Relaxed structures from a DFT study of these cases:
- tris(tert-butoxy)(hydroxy)silane adsorbed on a full inhibitor layer of butanethiol (bound by BuSH → C4H9S* + ½ H2; 6.1 per nm²) on bare W(110)
- the reaction Si(OH)(OtBu)3 → Si(OtBu)3* + OH* (Si(OH)(OtBu)3 = tris(tert-butoxy)(hydroxy)silane) at a full inhibitor layer of butanethiol (bound by BuSH → C4H9S* + ½ H2; 6.1 per nm²) on bare W(110)
- the reaction [C4H9S]* + Si(OH)(OtBu)3 → OH* + [C4H9S]Si(OtBu)3 (Si(OH)(OtBu)3 = tris(tert-butoxy)(hydroxy)silane) at a full inhibitor layer of butanethiol (bound by BuSH → C4H9S* + ½ H2; 6.1 per nm²) on bare W(110)
- the reaction Si(OH)(OtBu)3 → Si(OH)(OtBu)2* + OtBu* (Si(OH)(OtBu)3 = tris(tert-butoxy)(hydroxy)silane) at a full inhibitor layer of butanethiol (bound by BuSH → C4H9S* + ½ H2; 6.1 per nm²) on bare W(110)
- tris(tert-butoxy)(hydroxy)silane adsorbed on a full inhibitor layer of butanethiol (bound by BuSH → C4H9S* + ½ H2; 6.1 per nm²), less one molecule per cell, on bare W(110)
- the reaction Si(OH)(OtBu)3 → Si(OH)(OtBu)2* + OtBu* (Si(OH)(OtBu)3 = tris(tert-butoxy)(hydroxy)silane) at a full inhibitor layer of butanethiol (bound by BuSH → C4H9S* + ½ H2; 6.1 per nm²), less one molecule per cell, on bare W(110)
- the reaction Si(OH)(OtBu)3 → Si(OtBu)3* + OH* (Si(OH)(OtBu)3 = tris(tert-butoxy)(hydroxy)silane) at a full inhibitor layer of butanethiol (bound by BuSH → C4H9S* + ½ H2; 6.1 per nm²), less one molecule per cell, on bare W(110)
- the reaction [C4H9S]* + Si(OH)(OtBu)3 → OH* + [C4H9S]Si(OtBu)3 (Si(OH)(OtBu)3 = tris(tert-butoxy)(hydroxy)silane) at a full inhibitor layer of butanethiol (bound by BuSH → C4H9S* + ½ H2; 6.1 per nm²), less one molecule per cell, on bare W(110)

They can include metastable forms and reference structures, such as a clean host or a free molecule. Learned potentials proposed many of the starting structures, and made any amorphous part.

A slab (C48H109O4S9SiW84), relaxed in r2SCAN+rVV10 with the first 42 atoms held:
255
Lattice="12.9382 0 0 -5.9863 11.47 0 0 0 35" pbc="T T F"
W 3.862 0.273 6
W 11.586 0.819 6
W 6.373 1.365 6
W 1.159 1.912 6
W 8.883 2.458 6
W 3.669 3.004 6
W -1.545 3.55 6
W 6.179 4.096 6
W 0.965 4.643 6
W 8.69 5.189 6
W 3.476 5.735 6
W -1.738 6.281 6
W 5.986 6.827 6
W 0.772 7.374 6
W 8.497 7.92 6
W 3.283 8.466 6
W -1.931 9.012 6
W 5.793 9.558 6
W 0.579 10.104 6
W -4.635 10.651 6
W 3.09 11.197 6
W 0 0 8.235
W 7.724 0.546 8.235
W 2.51 1.092 8.235
W 10.235 1.639 8.235
W 5.021 2.185 8.235
W -0.193 2.731 8.235
W 7.531 3.277 8.235
W 2.317 3.823 8.235
W 10.042 4.37 8.235
W 4.828 4.916 8.235
W -0.386 5.462 8.235
W 7.338 6.008 8.235
W 2.124 6.554 8.235
W -3.09 7.101 8.235
W 4.635 7.647 8.235
W -0.579 8.193 8.235
W 7.145 8.739 8.235
W 1.931 9.285 8.235
W -3.283 9.832 8.235
W 4.441 10.378 8.235
W -0.772 10.924 8.235
W 3.857 0.275 10.45
W 8.878 2.467 10.45
W 3.684 2.996 10.444
W -4.624 10.651 10.446
W 11.589 0.819 10.485
W 6.383 1.354 10.453
W 1.164 1.913 10.495
W -1.545 3.557 10.501
W 6.171 4.102 10.459
W 0.971 4.639 10.492
W 8.692 5.186 10.458
W 3.471 5.738 10.504
W -1.751 6.288 10.452
W 5.988 6.829 10.477
W 0.751 7.362 10.483
W 8.489 7.92 10.455
W 3.276 8.448 10.473
W -1.925 9.011 10.452
W 5.793 9.562 10.494
W 0.577 10.097 10.465
W 3.103 11.206 10.49
W 7.713 0.55 12.617
W 2.516 1.098 12.624
W 5.02 2.167 12.638
W -0.204 2.712 12.615
W 7.524 3.266 12.631
W 10.038 4.369 12.628
W 4.852 4.896 12.627
W -3.098 7.098 12.625
W -0.593 8.204 12.635
W 7.157 8.743 12.615
W -3.28 9.821 12.633
W 4.389 10.287 12.627
W -0.79 10.925 12.642
W 2.351 3.781 12.738
W 7.339 5.995 12.659
W 2.116 6.603 12.675
W 1.886 9.287 12.663
W 10.198 1.638 12.769
W -0.43 5.482 12.774
W 4.637 7.609 12.796
W -5.962 11.435 12.756
S 11.24 0.219 14.429
S 0.672 4.116 14.445
S 9.059 3.059 14.524
S -1.569 6.879 14.525
S 6.586 7.36 14.542
S 0.79 10.626 14.482
S -4.133 11.097 14.524
S 4.246 3.43 14.56
S 3.336 6.788 14.75
H 3.747 0.51 15.724
H 6.851 1.242 15.701
H 2.523 8.909 15.658
H 6.246 3.958 15.787
H 9.116 5.116 15.79
H 8.483 8.156 15.805
H -1.411 8.932 15.786
C 7.267 0.254 15.926
H 8.358 0.318 15.901
H 10.652 4.239 15.93
C 2.681 0.489 15.973
H 2.312 1.519 15.977
C 5.191 4.138 16.015
C 9.565 4.136 15.982
H 5.001 5.213 16.003
C -1.028 7.926 15.988
H 0.065 7.959 15.953
C 3.234 8.152 15.997
C 7.409 8.166 16.012
H 4.23 8.605 15.994
H 7.071 9.206 16.013
C 11.64 0.792 16.148
H -0.21 0.876 16.151
H 11.213 1.796 16.194
C 1.02 4.672 16.191
H 2.104 4.802 16.214
H 0.553 5.656 16.257
H 0.982 2.744 17.142
H -0.553 3.589 17.189
H -2.658 7.316 17.243
H -3.201 10.203 17.204
H 5.574 10.376 17.182
H -0.336 11.095 17.188
C 0.759 11.151 17.228
H 4.062 11.262 17.194
H 5.033 2.441 17.328
H 7.997 3.416 17.253
H 3.634 3.489 17.345
C 4.731 3.494 17.309
C 9.089 3.51 17.278
C 0.531 3.734 17.27
H 7.429 6.412 17.253
C -1.562 7.346 17.283
H 5.941 7.327 17.334
C 7.032 7.434 17.286
H 1.108 10.118 17.34
C -3.604 11.222 17.264
C 5.148 11.382 17.269
H 9.47 2.485 17.356
H -1.24 6.302 17.385
H 1.818 7.394 17.441
C 2.895 7.588 17.368
H -4.689 11.106 17.38
H 3.382 6.612 17.494
H 6.796 1.525 18.339
H 2.947 9.513 18.34
H 4.032 0.549 18.395
C 7.18 0.503 18.438
H 8.272 0.6 18.433
H 9.11 5.321 18.444
H -1.448 9.176 18.415
C 2.945 0.467 18.489
H 2.575 1.498 18.503
C 5.262 4.221 18.542
H 6.354 4.286 18.486
C 9.507 4.302 18.515
H 10.599 4.411 18.525
H 4.907 5.258 18.523
C -1.111 8.137 18.508
C 7.524 8.149 18.541
H -0.015 8.186 18.518
H 8.612 8.266 18.49
C 3.341 8.505 18.5
H 4.431 8.603 18.46
C 11.51 0.536 18.611
H 11.115 1.557 18.642
H 7.122 9.169 18.553
H 12.599 0.645 18.654
C 0.872 4.272 18.66
H 1.953 4.45 18.721
H 0.401 5.255 18.789
H 0.897 2.356 19.677
H -0.648 3.197 19.773
C 0.436 3.341 19.783
H 7.96 3.522 19.827
C 9.046 3.651 19.813
C 7.136 7.428 19.826
H -2.705 7.516 19.844
C -1.612 7.542 19.818
H -3.005 10.225 19.829
H 3.951 11.149 19.845
C -3.398 11.245 19.799
C 5.04 11.241 19.836
H -0.349 11.272 19.799
C 0.739 11.373 19.76
H 5.223 2.533 19.911
H 9.492 2.66 19.939
H 3.758 3.512 19.941
C 4.847 3.558 19.85
H 7.547 6.415 19.851
H -1.262 6.513 19.948
H 6.049 7.341 19.914
C 2.915 7.998 19.866
H 5.455 10.23 19.867
H 1.163 10.374 19.907
H -4.482 11.18 19.928
H 3.232 6.96 20.016
H 1.825 8.046 19.963
H 7.031 0.522 20.607
H 2.994 0.314 20.659
H 5.228 4.107 20.715
H 9.321 4.252 20.682
H 7.502 7.958 20.709
H -1.274 8.115 20.685
H 3.323 8.592 20.686
H 11.326 0.282 20.754
H 0.709 3.749 20.754
H 1.194 6.483 20.845
O 1.079 5.923 21.616
H -1.448 4.63 21.853
H -3.163 6.465 22.063
H -0.224 10.24 22.115
H 2.282 10.511 22.232
H 2.386 3.972 22.57
H 3.541 6.219 22.579
O 1.28 8.202 22.828
C -1.508 4.48 22.932
Si 0.712 6.693 23.011
H 10.662 3.731 23.137
C -3.187 6.323 23.145
C -0.246 10.03 23.185
H -0.549 4.088 23.278
O -0.88 6.806 23.305
C 2.247 10.302 23.302
H 8.946 5.628 23.388
H -1.079 9.358 23.392
C 2.62 3.86 23.629
C -1.848 5.788 23.635
C 3.735 6.108 23.648
H -3.402 7.285 23.613
C 1.068 9.391 23.618
H 3.184 9.822 23.59
H 3.58 3.346 23.72
H -0.408 10.97 23.718
H 4.724 5.661 23.77
H 2.158 11.248 23.839
H 1.852 3.242 24.097
H 3.746 7.1 24.103
O 1.373 5.835 24.222
C 2.681 5.225 24.306
C -1.849 5.613 25.148
C 1.041 9.041 25.101
H 0.208 8.373 25.327
H 10.341 4.876 25.448
H 1.969 8.548 25.396
H -0.868 5.28 25.488
H -2.084 6.561 25.634
H 0.925 9.947 25.698
C 2.962 5.077 25.794
H 3.922 4.585 25.958
H 2.179 4.482 26.266
H 2.985 6.057 26.274

A slab (C48H109O4S9SiW84), relaxed in r2SCAN+rVV10 with the first 42 atoms held:
255
Lattice="12.9382 0 0 -5.9863 11.47 0 0 0 35" pbc="T T F"
W 3.862 0.273 6
W 11.586 0.819 6
W 6.373 1.365 6
W 1.159 1.912 6
W 8.883 2.458 6
W 3.669 3.004 6
W -1.545 3.55 6
W 6.179 4.096 6
W 0.965 4.643 6
W 8.69 5.189 6
W 3.476 5.735 6
W -1.738 6.281 6
W 5.986 6.827 6
W 0.772 7.374 6
W 8.497 7.92 6
W 3.283 8.466 6
W -1.931 9.012 6
W 5.793 9.558 6
W 0.579 10.104 6
W -4.635 10.651 6
W 3.09 11.197 6
W 0 0 8.235
W 7.724 0.546 8.235
W 2.51 1.092 8.235
W 10.235 1.639 8.235
W 5.021 2.185 8.235
W -0.193 2.731 8.235
W 7.531 3.277 8.235
W 2.317 3.823 8.235
W 10.042 4.37 8.235
W 4.828 4.916 8.235
W -0.386 5.462 8.235
W 7.338 6.008 8.235
W 2.124 6.554 8.235
W -3.09 7.101 8.235
W 4.635 7.647 8.235
W -0.579 8.193 8.235
W 7.145 8.739 8.235
W 1.931 9.285 8.235
W -3.283 9.832 8.235
W 4.441 10.378 8.235
W -0.772 10.924 8.235
W 3.857 0.274 10.45
W 8.879 2.466 10.449
W 3.683 2.996 10.444
W -4.625 10.651 10.446
W 11.59 0.82 10.485
W 6.383 1.353 10.453
W 1.165 1.912 10.494
W -1.545 3.558 10.499
W 6.171 4.102 10.459
W 0.971 4.638 10.492
W 8.692 5.186 10.458
W 3.472 5.738 10.505
W -1.751 6.287 10.452
W 5.988 6.829 10.477
W 0.751 7.361 10.484
W 8.489 7.92 10.456
W 3.277 8.448 10.473
W -1.925 9.011 10.452
W 5.794 9.562 10.493
W 0.577 10.097 10.463
W 3.103 11.206 10.489
W 7.712 0.55 12.617
W 2.515 1.096 12.625
W 5.019 2.166 12.638
W -0.202 2.712 12.612
W 7.525 3.267 12.63
W 10.04 4.368 12.628
W 4.853 4.898 12.626
W -3.097 7.097 12.624
W -0.593 8.204 12.636
W 7.156 8.742 12.616
W -3.28 9.821 12.631
W 4.388 10.286 12.624
W -0.79 10.927 12.64
W 2.35 3.783 12.743
W 7.34 5.994 12.659
W 2.118 6.604 12.674
W 1.885 9.289 12.663
W 10.199 1.637 12.767
W -0.429 5.48 12.776
W 4.637 7.609 12.798
W -5.963 11.436 12.757
S 11.239 0.222 14.426
S 0.667 4.114 14.449
S 9.061 3.061 14.525
S -1.567 6.879 14.526
S 6.589 7.356 14.542
S 0.789 10.619 14.482
S -4.137 11.09 14.523
S 4.239 3.429 14.556
S 3.334 6.793 14.752
H 3.736 0.509 15.728
H 6.897 1.242 15.691
H 2.527 8.919 15.657
H 6.233 3.965 15.786
H 9.13 5.12 15.789
H 8.49 8.124 15.813
H -1.397 8.936 15.783
C 7.286 0.245 15.921
H 8.379 0.28 15.901
H 10.659 4.23 15.934
C 2.67 0.482 15.974
H 2.295 1.509 15.982
C 5.177 4.136 16.015
C 9.57 4.137 15.982
H 4.978 5.21 16.008
C -1.021 7.928 15.985
H 0.073 7.955 15.951
C 7.414 8.149 16.015
C 3.239 8.163 15.996
H 4.235 8.617 15.988
H 7.091 9.194 16.016
C 11.644 0.824 16.136
H -0.209 0.941 16.123
H 11.188 1.815 16.18
C 1.018 4.69 16.193
H 2.099 4.838 16.207
H 0.534 5.666 16.251
H 1.017 2.769 17.158
H 7.992 3.435 17.248
H -0.532 3.589 17.207
H -2.655 7.334 17.242
H -3.209 10.191 17.199
H 5.642 10.411 17.178
H -0.339 11.134 17.175
C 0.757 11.161 17.222
H 4.108 11.257 17.208
H 5.024 2.428 17.314
H 3.623 3.475 17.343
C 4.72 3.482 17.304
C 9.085 3.514 17.276
C 0.549 3.752 17.282
H 7.402 6.393 17.255
H 5.929 7.334 17.332
C -1.559 7.353 17.281
C 7.022 7.422 17.287
H 1.078 10.119 17.341
C -3.614 11.209 17.262
C 5.191 11.405 17.267
H 9.452 2.483 17.352
H -1.247 6.306 17.383
H 1.83 7.396 17.443
C 2.905 7.606 17.371
H -4.699 11.09 17.376
H 3.406 6.638 17.507
H 6.833 1.537 18.326
H 2.93 9.542 18.325
H 4.02 0.533 18.397
C 7.191 0.507 18.431
H 8.286 0.576 18.433
H -1.423 9.182 18.412
C 2.932 0.449 18.491
H 2.563 1.481 18.507
C 5.255 4.198 18.541
H 6.347 4.262 18.483
C 9.51 4.294 18.518
H 10.602 4.394 18.529
H 4.901 5.236 18.532
H 9.12 5.317 18.456
C -1.098 8.139 18.505
C 7.522 8.128 18.543
H -0.002 8.175 18.514
H 8.613 8.225 18.497
C 3.333 8.539 18.498
H 4.422 8.648 18.466
C 11.556 0.573 18.603
H -0.296 0.712 18.629
H 11.133 1.583 18.638
H 7.139 9.155 18.552
C 0.89 4.306 18.666
H 1.968 4.503 18.72
H 0.402 5.282 18.79
H 0.955 2.399 19.699
H -0.606 3.21 19.792
C 0.475 3.376 19.798
C 4.843 3.524 19.845
H 7.955 3.512 19.821
C 9.041 3.636 19.811
C 7.117 7.417 19.829
H -2.699 7.538 19.842
C -1.606 7.55 19.814
H -3.016 10.202 19.825
C -3.409 11.223 19.799
H -0.362 11.311 19.781
C 5.125 11.265 19.834
C 0.728 11.393 19.753
H 5.215 2.497 19.894
H 9.482 2.641 19.929
H 3.754 3.481 19.938
H 7.513 6.398 19.859
H -1.27 6.516 19.943
H 6.028 7.346 19.91
C 2.901 8.044 19.868
H 5.56 10.262 19.852
H 1.132 10.388 19.909
H -4.494 11.157 19.928
H 4.038 11.153 19.864
H 3.228 7.012 20.035
H 1.809 8.08 19.955
H 7.022 0.542 20.599
H 2.983 0.289 20.66
H 11.42 0.307 20.748
H 5.23 4.063 20.713
H 9.318 4.228 20.685
H 7.485 7.944 20.712
H -1.261 8.117 20.682
H 3.297 8.655 20.682
H 0.744 3.797 20.765
H 1.192 6.526 20.896
O 1.075 5.97 21.671
H -1.456 4.615 21.822
H -3.22 6.415 21.95
H -0.346 10.254 22.026
H 2.146 10.578 22.297
H 2.394 4.077 22.705
H 3.487 6.358 22.775
C -1.549 4.478 22.9
O 1.159 8.265 22.865
C -3.275 6.286 23.032
Si 0.62 6.744 23.038
H 10.631 3.715 23.089
C -0.432 10.056 23.095
H -0.594 4.114 23.285
H 8.865 5.577 23.258
O -0.986 6.821 23.257
H -1.259 9.364 23.257
C 2.041 10.395 23.367
H -3.526 7.249 23.48
C -1.942 5.787 23.573
C 0.868 9.459 23.622
H -0.654 10.998 23.603
H 2.967 9.949 23.733
C 2.576 3.974 23.775
H 3.544 3.49 23.92
C 3.622 6.254 23.853
H 1.89 11.351 23.871
H 4.615 5.838 24.035
H 1.804 3.332 24.204
O 1.241 5.913 24.289
H 3.575 7.246 24.305
C 2.558 5.34 24.451
C -1.991 5.633 25.088
C 0.753 9.13 25.105
H -0.077 8.443 25.287
H 10.208 4.882 25.373
H -1.014 5.33 25.466
H 1.671 8.665 25.468
H -2.265 6.582 25.551
H 0.576 10.041 25.679
C 2.755 5.201 25.954
H 3.721 4.742 26.174
H 1.967 4.578 26.379
H 2.717 6.181 26.433

A slab (C44H100O4S8SiW84), relaxed in r2SCAN+rVV10 with the first 42 atoms held:
241
Lattice="12.9382 0 0 -5.9863 11.47 0 0 0 32.5" pbc="T T F"
W 3.862 0.273 6
W 11.586 0.819 6
W 6.373 1.365 6
W 1.159 1.912 6
W 8.883 2.458 6
W 3.669 3.004 6
W -1.545 3.55 6
W 6.179 4.096 6
W 0.965 4.643 6
W 8.69 5.189 6
W 3.476 5.735 6
W -1.738 6.281 6
W 5.986 6.827 6
W 0.772 7.374 6
W 8.497 7.92 6
W 3.283 8.466 6
W -1.931 9.012 6
W 5.793 9.558 6
W 0.579 10.104 6
W -4.635 10.651 6
W 3.09 11.197 6
W 0 0 8.235
W 7.724 0.546 8.235
W 2.51 1.092 8.235
W 10.235 1.639 8.235
W 5.021 2.185 8.235
W -0.193 2.731 8.235
W 7.531 3.277 8.235
W 2.317 3.823 8.235
W 10.042 4.37 8.235
W 4.828 4.916 8.235
W -0.386 5.462 8.235
W 7.338 6.008 8.235
W 2.124 6.554 8.235
W -3.09 7.101 8.235
W 4.635 7.647 8.235
W -0.579 8.193 8.235
W 7.145 8.739 8.235
W 1.931 9.285 8.235
W -3.283 9.832 8.235
W 4.441 10.378 8.235
W -0.772 10.924 8.235
W 3.857 0.274 10.455
W 11.583 0.814 10.484
W 6.376 1.357 10.457
W 1.168 1.912 10.488
W 8.883 2.464 10.467
W 3.682 3.003 10.458
W -1.548 3.559 10.488
W 6.172 4.101 10.461
W 0.957 4.63 10.48
W 8.693 5.186 10.456
W 3.465 5.728 10.496
W -1.745 6.293 10.459
W 5.983 6.827 10.466
W 0.771 7.361 10.496
W 8.487 7.918 10.458
W 3.278 8.459 10.454
W -1.923 9.007 10.46
W 5.799 9.566 10.485
W 0.58 10.101 10.466
W -4.629 10.653 10.466
W 3.094 11.206 10.484
W 7.711 0.556 12.612
W 2.516 1.084 12.619
W 5.017 2.17 12.643
W -0.227 2.676 12.606
W 7.516 3.27 12.645
W 10.032 4.371 12.62
W 4.826 4.928 12.642
W 2.163 6.619 12.616
W -3.1 7.091 12.647
W -0.568 8.197 12.645
W 7.159 8.732 12.613
W -3.282 9.814 12.643
W 4.413 10.33 12.622
W -0.783 10.917 12.65
W 7.337 5.997 12.651
W 4.633 7.625 12.691
W 1.912 9.275 12.691
W 10.212 1.629 12.774
W 2.334 3.808 12.768
W -0.409 5.471 12.772
W 6.954 11.445 12.775
S 0.572 3.993 14.417
S 11.166 0.127 14.51
S 9.065 3.149 14.549
S 4.124 3.459 14.517
S -1.541 6.904 14.528
S 6.379 7.28 14.49
S 0.793 10.669 14.491
S -4.11 11.126 14.544
H 6.642 1.284 15.682
H 8.274 8.107 15.717
H 3.806 0.452 15.755
H 5.91 4.505 15.758
H 8.862 5.228 15.759
H -1.437 8.966 15.777
H 4.581 8.953 15.843
H 3.11 9.86 15.807
C 7.163 0.353 15.927
H 8.238 0.547 15.906
C 7.204 8.159 15.936
H 6.896 9.206 15.893
C 2.737 0.502 15.983
H 2.432 1.551 15.966
C 9.408 4.308 15.989
C 4.843 4.397 15.973
H 10.478 4.531 15.972
H 4.38 5.387 15.963
C -1.037 7.97 15.991
H 0.055 8.017 15.97
C 0.565 3.996 16.266
C 4.836 11.038 16.274
C 4.046 9.753 16.364
H 0.331 1.873 16.51
H -1.177 2.752 16.46
H 0.091 4.938 16.549
H 1.618 4.031 16.558
H 10.299 0.413 16.729
H 5.824 10.961 16.736
C -0.153 2.795 16.848
H 4.998 2.622 17.166
H 7.898 3.436 17.236
H 7.184 6.458 17.24
H -2.672 7.298 17.204
C 6.832 7.497 17.246
H 2.01 8.154 17.23
H -3.279 10.237 17.242
H -0.363 11.068 17.214
C 0.724 11.211 17.235
C 4.574 3.631 17.25
C 8.972 3.657 17.286
C -1.58 7.383 17.277
H 5.741 7.444 17.336
H 1.155 10.21 17.342
C -3.622 11.278 17.279
H 9.47 2.684 17.392
H 3.494 3.49 17.377
H -1.209 6.359 17.403
H 3.483 7.216 17.375
H -4.715 11.228 17.364
C 2.921 8.042 17.824
C 3.742 9.328 17.798
H 3.199 10.128 18.315
H 4.023 0.577 18.416
C 7.1 0.588 18.443
H 8.18 0.777 18.415
H 6.627 1.574 18.366
C -0.164 2.865 18.374
H 6.22 4.418 18.394
H 8.776 5.483 18.408
H 8.495 8.28 18.367
H -1.597 9.218 18.4
H 4.673 9.189 18.36
H 7.062 9.275 18.431
C 2.933 0.506 18.51
H 2.573 1.541 18.531
C 5.133 4.324 18.486
C 9.276 4.514 18.512
H 10.347 4.739 18.532
H 4.763 5.358 18.512
C -1.209 8.2 18.512
C 7.404 8.233 18.454
H -0.119 8.298 18.57
H -0.35 0.737 18.745
H 11.049 1.591 18.704
H 0.866 2.949 18.739
H -0.663 3.791 18.681
H 2.643 7.757 18.84
C -0.847 1.67 19.023
H -2.822 7.43 19.749
H 5.166 2.566 19.759
C 4.78 3.588 19.772
C 8.869 3.856 19.824
H 7.349 6.553 19.827
C -1.739 7.574 19.796
C 7.008 7.592 19.777
H -3.052 10.25 19.83
H -0.327 11.194 19.823
C -3.417 11.28 19.815
C 0.746 11.396 19.763
H 3.695 3.516 19.907
H 7.795 3.652 19.851
H 5.922 7.582 19.908
H 1.263 10.438 19.869
H 9.386 2.902 19.96
H -1.282 6.595 19.967
H -4.501 11.244 19.953
H -0.835 1.743 20.113
H 3.619 5.872 20.064
H 7.004 0.551 20.618
H 7.442 8.123 20.627
H 2.996 0.33 20.677
H 5.184 4.088 20.653
H 9.111 4.491 20.679
H -1.52 8.196 20.666
O 3.611 6.488 20.801
H -0.58 4.157 20.887
H 1.395 2.594 21.128
H 1.184 7.918 21.096
H 3.512 8.912 21.231
O 1.633 5.128 21.789
H 0.489 9.309 21.94
C -0.575 4.296 21.969
H 6.258 5.805 21.967
H 2.868 10.35 22.046
C 0.96 8.334 22.081
C 1.41 2.777 22.205
H -0.971 5.289 22.19
Si 2.996 5.907 22.202
C 3.258 9.342 22.201
H -1.233 3.55 22.419
C 0.843 4.158 22.509
H 2.442 2.711 22.554
H 0.248 7.672 22.577
H 0.821 1.998 22.695
H 6.136 3.387 22.665
H 4.168 9.413 22.8
C 2.224 8.481 22.918
O 3.959 4.84 22.959
C 6.051 6.092 22.999
H 5.551 7.063 22.99
O 2.802 7.184 23.185
H 7.002 6.201 23.524
C 5.892 3.689 23.685
C 5.19 5.04 23.688
C 0.867 4.448 24.005
H 5.244 2.929 24.125
H 0.514 5.461 24.203
H 1.473 10.065 24.184
H 6.816 3.737 24.263
C 1.895 9.064 24.285
H 1.878 4.347 24.403
H 0.217 3.746 24.532
H 1.172 8.43 24.802
H 2.798 9.125 24.895
C 4.841 5.464 25.109
H 4.281 6.399 25.098
H 4.231 4.697 25.591
H 5.749 5.602 25.699
